Simulation summary

LaNi2Ge2 (I4/mmm) / GGA-PBEsol / D(E) averaged from about 0.2 eV below to about 0.2 eV above E_F: 0.792 states/eV per atom
CaPd2As2 (I4/mmm), +1% biaxial strain in the (001) plane / GGA-PBE / D(E) averaged from about 0.2 eV below to about 0.2 eV above E_F: 0.391 states/eV per atom / strain energy: 0.990 meV per atom / direction-averaged in-plane stress σ_ip (positive for tension): 0.824 GPa
CuRuRhNiAl4 (Pmm2), +1.5% shear strain between [100] and [010] / GGA-PBEsol / D(E) averaged from about 0.2 eV below to about 0.2 eV above E_F: 0.457 states/eV per atom / strain energy: 1.129 meV per atom / shear stress component: 1.882 GPa
Pb2TiTaO6 (P4/mmm) / LDA / D(E) averaged from about 0.2 eV below to about 0.2 eV above E_F: 0.294 states/eV per atom
Re2Se3Te (P3m1), at 4 GPa / LDA / D(E) averaged from about 0.2 eV below to about 0.2 eV above E_F: 0.801 states/eV per atom
BN (boron nitride) (P-6m2) / GGA-PBE / D(E) averaged from about 0.2 eV below to about 0.2 eV above E_F: 0.213 states/eV per atom / average Fermi velocity: 8.771 10⁵ m/s
C49 titanium disilicide (Cmcm) / rSCAN / D(E) averaged from about 0.2 eV below to about 0.2 eV above E_F: 0.240 states/eV per atom
CsCl-type MgAu, at 5 GPa / r2SCAN+D3(BJ) / D(E) averaged from about 0.2 eV below to about 0.2 eV above E_F: 0.257 states/eV per atom / average Fermi velocity: 14.19 10⁵ m/s
body-centered cubic tantalum, +1.12% shear strain between [110] and [001] / AM05 / D(E) averaged from about 0.2 eV below to about 0.2 eV above E_F: 1.283 states/eV per atom / average Fermi velocity: 6.187 10⁵ m/s / strain energy: 0.525 meV per atom / shear stress component: 0.877 GPa
ZrNbCN (P4/mmm) / GGA-PBEsol / D(E) averaged from about 0.2 eV below to about 0.2 eV above E_F: 0.368 states/eV per atom / average Fermi velocity: 7.825 10⁵ m/s
LaPt2Si (R-3m), +2% uniaxial strain along [11-20], other dimensions held / GGA-PBE / D(E) averaged from about 0.2 eV below to about 0.2 eV above E_F: 0.453 states/eV per atom / average Fermi velocity: 6.217 10⁵ m/s / strain energy: 4.762 meV per atom / uniaxial tensile stress (negative in compression): 3.556 GPa
Cu3Au-type HfRh3 / GGA-PBE / D(E) averaged from about 0.2 eV below to about 0.2 eV above E_F: 0.924 states/eV per atom / average Fermi velocity: 4.140 10⁵ m/s / arithmetic mean of the Voigt and Reuss shear moduli: 115.0 GPa / Young's modulus (Voigt–Reuss–Hill average): 293.4 GPa / elastic modulus C11: 323.4 GPa / elastic modulus C12: 165.6 GPa
Hf3Nb3C4 (P3m1) / r2SCAN+rVV10 / D(E) averaged from about 0.2 eV below to about 0.2 eV above E_F: 0.590 states/eV per atom
ZrSeTe (R3m), on the lattice of MoSeTe / LDA / D(E) averaged from about 0.2 eV below to about 0.2 eV above E_F: 0.854 states/eV per atom / average Fermi velocity: 3.193 10⁵ m/s
GeSiCSn (Pmm2), at 4 GPa / SCAN / D(E) averaged from about 0.2 eV below to about 0.2 eV above E_F: 0.241 states/eV per atom / average Fermi velocity: 9.000 10⁵ m/s
IrCoAl2 (Fm-3m), +1% uniaxial strain along [111] / GGA-PBE / D(E) averaged from about 0.2 eV below to about 0.2 eV above E_F: 0.393 states/eV per atom / average Fermi velocity: 3.549 10⁵ m/s